When interstitial W in monoclinic HfO2 (space group P21/c) (charge +1, spin 1/2, about C1 symmetry, nucleus: O with 3 Hf at 2.03 to 2.12 Å, 2.93 Å from the atom with the most spin) is calculated with HSE, the integrated p spin density inside the atomic PAW sphere is 0.018 electrons.